Pb5S3Se2 [C2/m] by PET-OMat-S (machine-learned potential) (remark: without LO-TO splitting) → ω<sub>max</sub>(Γ) 191 cm^-1
tetragonal CsRbOsO<sub>4</sub> [I-4] by DFT (PBEsol) (remark: without LO-TO splitting) → ω<sub>max</sub>(Γ) 882 cm^-1
Ti2Ru3Ni2Al3 [P4mm] by PET-OMat-S (machine-learned potential) (remark: without LO-TO splitting) → ω<sub>max</sub>(Γ) 391 cm^-1
tetragonal Hf<sub>2</sub>RuZn [P4/mmm] by PET-MAD-S 1.6 (machine-learned potential) (remark: without LO-TO splitting) → ω<sub>max</sub>(Γ) 173 cm^-1